formula  case  functional  remark  core-level Hf 4f7/2 binding-energy shift (relative to the substrate's own line) [eV]
clean monoclinic HfO2(-111) slab  surface Hf atom (bonded to 6 O, and to F of the adsorbate; 0.8 Å below the adsorbate-free surface's top heavy atom) beside reacted ClF3 (split into ClF (on O) and 2 × F (on Hf)), adsorbate coverage of 0.76 per nm²  PBEsol ΔSCF on r2SCAN+rVV10 geometries  its lab check passed, but had no case like this; other products may be lower; less sure for a transition metal in a compound  -0.05